Computed values

[PBE+D3(BJ)] AlGa₃Sb₃Bi [Pmm2, orthorhombic] (remark: doubtful: it includes the strain energy of another functional's geometry): mixing energy relative to Ga₄Sb₃Bi and Al₄Sb₃Bi in the Pmm2 structure = 6.198 meV/atom